When thermal ALD of Mo on Mo(321) using Mo(N(CH3)2)4 and CH3OH (doses: 10 Pa for 2 s then 100 Pa for 10 s, with 5 s purges) is calculated with a mean-field microkinetic model on rev-vdW-DF2 (worse than guessing on published processes) (remark: this model missed its lab check; every site acts as a step edge in the model; the model has no sink for the precursor's carbon, so any that stays limits growth; saturation is unsure, as dense layers rebuild the surface; no growth of Mo, with solid C favoured; that may be false, as this functional puts deposition too far uphill), the net Mo growth per cycle (100 °C) is 0.00 atoms/nm², the net Mo growth per cycle (300 °C) is 0.00 atoms/nm² and the net Mo growth per cycle (400 °C) is 0.00 atoms/nm².
When thermal ALD of MoSi2 on Si-terminated tetragonal MoSi2(112) from Mo(N(CH3)2)4, then Si2H6 (doses: 10 Pa for 2 s then 100 Pa for 10 s, with 5 s purges) is calculated with a mean-field microkinetic model on r2SCAN+rVV10//rev-vdW-DF2 (worse than guessing on published processes) (remark: this model missed its lab check; growth from the precursor alone may be false; the model has no sink for the precursor's carbon, so any that stays limits growth; saturation is unsure, as dense layers rebuild the surface; unlimited, CVD-like growth from an endless supply of gas, with solid Si3N4 favoured), the net Mo growth per cycle (300 °C) is 19 atoms/nm² and the net Si growth per cycle (300 °C) is 37 atoms/nm².
We ran a mean-field microkinetic model on rev-vdW-DF2 (worse than guessing on published processes) on Mo3Si thermal ALD with alternating MoCl5 and SiH3N(CH3)2 pulses, MoCl5 first, on Si-terminated Mo3Si(110) (doses: 10 Pa for 2 s then 100 Pa for 10 s, with 5 s purges) (remark: this model missed its lab check; some by-products' volatility is assumed; saturation is unsure, as dense layers rebuild the surface; by-products leave only because the model's crowding weakens their binding; self-limited growth, off the film's composition, with solid C favoured; the amount may depend on the film's assumed reach) and found that its net Mo growth per cycle (300 °C) is 1.9 atoms/nm², its net Si growth per cycle (300 °C) is 3.9 atoms/nm², its net Mo growth per cycle (400 °C) is 2.8 atoms/nm² and its net Si growth per cycle (400 °C) is 5.6 atoms/nm².